First-principles data

MoO2Cl2 on tetragonal MoSi2(112), Si-terminated, precovered with N(CH3)2 (4.0 nm⁻²), surface cell area 1.24 nm² by rev-vdW-DF2 (remark: this method missed its lab check on clean surfaces; the surface itself rearranges; it may split as it lands) => adsorption energy (negative if bound) -2.66 eV
RhF6 adsorbed on Si-terminated MnP-type RhSi(011) (axes b < a < c) precovered with 7.6 I per nm², surface cell area 1.58 nm² by r2SCAN+rVV10//rev-vdW-DF2 (remark: the same calculation in rev-vdW-DF2 missed its lab check on clean surfaces; the layer rearranges into a higher form than its reference, and a lower one may exist) => adsorption energy (negative if bound) -4.74 eV